First-principles data

We ran HSE06 on a Ge-for-Si substitution in β-silicon carbide (uncharged) and found that its Ge–C distance to the 4 nearest C neighbors is 1.95 Å and its force constant k of the Ge–C stretch (4 nearest C atoms) is 11.2 eV/Å².